strontium gallium phosphide SrGa<sub>2</sub>P<sub>2</sub> in P6<sub>3</sub>/mmc, no. 194 / HSE06 / photon energy at which the absorption coefficient reaches 10 μm⁻¹ 2.533 eV / reflectivity at 589 nm 33.08 % / index of refraction at 589 nm 3.701 / extinction coefficient κ (λ = 589 nm) 0.149 / index of refraction at 193 nm 1.605 / extinction coefficient κ (λ = 193 nm) 2.609
ZnGa<sub>2</sub>S<sub>2</sub>TeSe in P1, no. 1 / HSE06 / photon energy at which the absorption coefficient reaches 10 μm⁻¹ 3.362 eV / reflectivity at 589 nm 20.50 % / index of refraction at 589 nm 2.655 / extinction coefficient κ (λ = 589 nm) 0.000 / index of refraction at 193 nm 2.591 / extinction coefficient κ (λ = 193 nm) 1.917
Mg2HgZnS4 in Cm, +3% biaxial strain in the (010) plane / PBEsol / photon energy at which the absorption coefficient reaches 10 μm⁻¹ 2.538 eV / reflectivity at 589 nm 21.79 % / index of refraction at 589 nm 2.702 / extinction coefficient κ (λ = 589 nm) 0.340 / index of refraction at 193 nm 2.215 / extinction coefficient κ (λ = 193 nm) 1.506
Cu<sub>2</sub>CdSiSe<sub>2</sub>Te<sub>2</sub> in C2, no. 5, at the lattice parameters of Cu<sub>2</sub>CdSiS<sub>2</sub>Te<sub>2</sub> / r2SCAN / photon energy at which the absorption coefficient reaches 10 μm⁻¹ 2.081 eV / reflectivity at 589 nm 33.29 % / index of refraction at 589 nm 3.654 / extinction coefficient κ (λ = 589 nm) 0.501 / index of refraction at 193 nm 2.070 / extinction coefficient κ (λ = 193 nm) 2.046